Calculated properties

At the HSE level, ScB$_3$O$_6$ (space group Ibam, #72) shows a heat of formation of -2.76 eV/atom.